Simulation summary

At the DFT-HSE06 level, the (110) facet of W-Rh-Pt-Ni compound WRhPt₃Ni (space group Cmcm) (8.1 Å thick layer) (remark: doubtful) shows a work function Φ of 4.89 eV. At the N12 level, the (100) facet of La-Rh-Au compound La₂Rh₂Au (space group P4/mbm) (3.7 Å thick layer) shows a work function Φ of 2.37 eV. According to DFT-r2SCAN, the (112̄0) Nb₃TiC₂Ge₂ surface (space group P3m1) (6.3 Å thick layer) has a work function Φ of 4.00 eV. According to DFT-r2SCAN, the (11-20) surface of Ti3VAl2N2 (space group P3m1) (7.3 Å film) has a work function Φ of 3.40 eV. According to DFT-r2SCAN, a slab cut parallel to the (100) plane of Pd-Au compound Pd₅Au₇ (thickness ≈ 13 Å, indexed as {10-12} in the underlying hexagonal cell) has a work function Φ of 5.20 eV. According to BEEF-vdW, the (100) facet of tantalum cobalt boride TaCo₂B₄ (space group Immm) (7.6 Å thick layer) has a work function Φ of 5.38 eV. According to DFT-HSE06, the (311) L12 VRh₃ surface (6.8 Å thick layer) has a work function Φ of 4.43 eV. At the MVS level, Sb substituting for Se (Sb_Se) (site 5 of 6) in a sheet of ordered PtS₀.₅Se₁.₅ (16.7% Sb substitution) (remark: doubtful) shows a work function Φ of 6.28 eV. According to DFT-r2SCAN, a (010) film of LaRu2B2 (about 9 Å thick, with Ce for the outermost La) (remark: doubtful) has a work function Φ of 4.02 eV. At the DFT-HSE06 level, the (010) facet of Ir-Co-Cu-Al compound IrCo₂Cu₂Al₅ (space group C2/m) (8.0 Å thick layer) shows a work function Φ of 4.66 eV. According to r²SCAN+SOC, the (101̄0) facet of Pd-Bi compound Pd₂Bi (space group P6̄2m) (6.7 Å thick layer) (remark: doubtful: the k-mesh, or the interpolation on it, may be too coarse) has a work function Φ of 4.37 eV. According to DFT-HSE06, the (100) facet of gadolinium iron boride GdFe₂B₂ (space group I4/mmm) (7.2 Å thick layer) has a work function Φ of 4.16 eV. At the DFT (LDA) level, a sheet of VPt2S4Te2 (space group C2/m) (1 layer) (remark: doubtful: the cells may differ in a second way, such as a distortion that only some of them made, so their differences needn't come from the stated change) shows a work function Φ of 5.25 eV. According to DFT-PBEsol, a slab cut parallel to the (100) plane of V-W compound VW (approximately 8 Å thick, with Ti on the outermost V sites) has a work function Φ of 4.01 eV. According to DFT-PBEsol, the (11-20) surface of La2YSc (space group R3m) (3.5 Å film) has a work function Φ of 2.84 eV. At the DFT-HSE06 level, the (110) facet of Ti-Zn-Al compound Ti₅Zn₄Al (space group P4/mmm) (4.0 Å thick layer) shows a work function Φ of 3.90 eV.